zinc-blende GaSb, Ga–H defect pair (Ga_Sb–H_i), charge -1, Cs but nearly C3v symmetry, local vibrational mode: the 2nd highest of 5, a bend or wag of H across its bonds to Ga and Ga; r2SCAN meta-GGA (remark: less sure, as it changed much with one k-point); harmonic wavenumber 293 cm-1
rearranged form of α-cristobalite SiO2(101) with NH2, after replacing 4.9 NH2 per nm² by F, reaction NH2(surface) + HF(g) → F(surface) + NH3(g), 1.63 nm² cell; RPBE//r2SCAN+rVV10 (remark: not checked against measurements; a rebuilt layer, which a real surface needn't reach; the surface is metastable, as it has a lower form); mean reaction energy (from zero up to this coverage) -0.83 eV; mean reaction energy (from 3.7 per nm² up to this coverage) -0.63 eV
N2O* dissociation to NO* + N* on Cl/Ru(0001) with 5.9 Cl atoms/nm², supercell area of 1.02 nm²; rev-vdW-DF2 (remark: this method missed its lab check on clean surfaces' barriers); activation barrier from the adsorbed reactant 0.16 eV; reverse activation barrier from the separately adsorbed products 2.09 eV; energy of the transition state relative to the gas-phase reactant -0.55 eV; energy of the transition state less that on the clean surface, both relative to the gas 0.63 eV
rutile GeO2, clean (110) surface, ordered monolayer of the phosphonic acid C10H6F17O3P (R-PO(OH)2 → RPO3H* + H*, R = 1H,1H,2H,2H-perfluorodecyl, H* on a surface anion); BEEF-vdW on rev-vdW-DF2 geometries (remark: this kind of calculation missed its lab check; sensitive to the slab's thickness; at one density or more, a proton has passed between the heads, so the equation gives their average form; at one density or more, protons moved, so the layer isn't quite the equation's product); packing density with the lowest energy per molecule (out of 2.24, 2.8 and 3.74) 2.24 molecules/nm²
monolayer-H-terminated 4H-SiC(000-1), one H per surface C atom, after adsorbing 4.1 H per nm², removal of one surface atom as CH4(g), 0.98 nm² supercell; RPBE//r2SCAN+rVV10 (remark: not checked against measurements; a rebuilt layer, which a real surface needn't reach; an upper bound; on the hexagonally stacked one of this polytype's two terraces); removal energy (at the easiest site found, with any ligands taken from the surface) 1.16 eV
wurtzite AlN (space group P63mc), Li on Al's site next to O on N's site, charge 0, spin 1/2, about Cs symmetry, nucleus: Al with 4 N at 1.87 to 1.91 Å, 1.89 Å from the atom with the most spin, mean of 2 alike; PBEsol on HSE06 geometries; quadrupole coupling eQVzz/h of ²⁷Al 5.11 MHz; net spin on the atom (in its Voronoi cell) -0.001 electrons
loss of the CF3C(O)CC(CF3)O ligand from adsorbed Rh(CF3C(O)CC(CF3)O)(CO)2, giving Rh(CO)2* + CF3C(O)CC(CF3)O*, on Rh(100); optB88-vdW//rev-vdW-DF2 (remark: this method puts whole depositions too far uphill); reaction energy (each species adsorbed separately) -0.47 eV
diamond(100)-(2×1):H, one H on each dimer atom, etch step H(g) → H (on its neighbour C), with the surface's C-C parted (the first reaction of H• near the C-C back bond of (*C)2(*CH)CH), 1.01 nm² supercell; rev-vdW-DF2//r2SCAN+rVV10 (remark: r2SCAN+rVV10 missed its lab check on barriers; another bond may react more easily; semilocal DFT tends to lower or remove radicals' barriers); activation barrier (from the adsorbed state) 1.39 eV; transition-state energy (relative to the separated reactants) 1.29 eV; reverse barrier 0.71 eV; overall barrier (largest rise from any state to a later one) 1.39 eV
interstitial oxygen in amorphous indium zinc oxide (In:Zn = 1:2), charge -2, as an oxide ion, with O bonded to Zn at 2.01 Å, Zn at 2.02 Å, In at 2.16 Å, In at 2.21 Å; r2SCAN meta-GGA (remark: a learned potential made the glass); highest harmonic wavenumber of the defect's atoms, with the host held 551 cm-1; Bader charge of that O -1.30 e
Si at the coincidence interface of Ru(0001) with two sheets of graphene, preferred site, 1 solute/0.82 nm², 13:16 surface cells, twisted by 13.9°, graphene strained by -1% and -1% in plane; r2SCAN+rVV10 (remark: an idealized interface, with no sites tried inside the graphene); shortest Si-Ru distance from the solute 2.48 Å; shortest Si-C distance from the solute 3.19 Å; Bader charge of the Si solute 0.34 e; Hirshfeld magnetic moment of the Si solute 0.00 μB; Voronoi volume of the Si solute 14.6 Å³
first TS of HF2⁻ cleaving the Al–N bond of Al(OH)2(H2O)–NHAl(OH)2(H2O), an AlN cluster, with NH4⁺ present, in aqueous solution, 3 further explicit waters, etchant at 1 mol/L, its parts already together, a path on which the metal first binds the new group; at this point: Al-F forms; B3LYP-D4/C-PCM; Al-N distance (bond to the leaving group) 1.909 Å; magnitude of the imaginary frequency 97 cm-1; Al-F distance (forming bond) 2.579 Å; angle between the forming bond and the bond to the leaving group 78 degrees
F at the coincidence interface of Ru(0001) with β-Si3N4(0001), areal solute density 1/1.58 nm⁻², commensurate 25:3 surface cells, θ = 30°, ε(Si3N4) = 2.6%, 2.6%; RPBE (remark: the same calculation in r2SCAN missed its lab check; an idealized interface, with no sites tried inside the Si3N4; the fracture surfaces are metastable); Rice-Wang change in the work of separation per solute atom (negative if embrittling) (solute on the Ru fracture surface) -0.92 eV
orthorhombic Hf0.5Zr0.5O2(100) on amorphous SiO2, Hf atom (bonded to 6 O at 1.93 to 2.52 Å; 2.4 Å from the defect's centre; 1.4 Å into the orthorhombic Hf0.5Zr0.5O2 from the interface) at an O vacancy (charge +2; 0.4 Å into the orthorhombic Hf0.5Zr0.5O2 from the interface) in a stack; r2SCAN ΔSCF on HSE06 geometries (remark: atoms' shifts narrowly missed their lab check; one small model of the interface; the alloy is an ordered stand-in; the frozen core made Hf's shifts 21% too large in test molecules; not converged with the cell's size); core-level Hf 4f binding-energy shift (relative to the mean line inside the orthorhombic Hf0.5Zr0.5O2 without the defect) 0.17 eV
(111) surface of silicon with one F atop every top-layer Si atom, etch step (*Si)3Si• + PF5(g) → (*Si)3SiF + PF4(g) (the dangling bond taking F from PF5), 1.15 nm² supercell; HSE06-D3(BJ)//r2SCAN+rVV10 with a ωB97M-V cluster correction (remark: r2SCAN+rVV10 missed its lab check on barriers; semilocal DFT tends to lower or remove radicals' barriers); activation barrier (from the adsorbed state) 1.07 eV; reverse barrier (from the adsorbed products) 1.12 eV; overall barrier (largest rise from any state to a later one, desorption included) 1.07 eV
non-crystalline In–Ga–Zn oxide with [In]:[Ga]:[Zn] = 1:1:4, O atom (bonded to 1 In and 3 Zn; 2.75 Å from the defect) at an O vacancy (charge +2; the missing O was bonded to 1 Ga and 2 Zn; nearest metals Zn at 2.1 Å, Zn at 2.3 Å, Ga at 2.9 Å, Zn at 3.1 Å and Zn at 3.2 Å); HSE06 on r2SCAN geometries (remark: such values missed their lab check; a learned potential made the glass); quadrupole coupling C_Q of ¹⁷O -1.09 MHz
gas-phase ion-pair formation e⁻ + InMe2(NC4H8) → InMe(NC4H8)⁺ + CH3⁻ + e⁻, ligand: pyrrolidino; CCSD(T)//ωB97X-D3(BJ) (remark: not checked against measurements); thermochemical threshold energy at 0 K 8.74 eV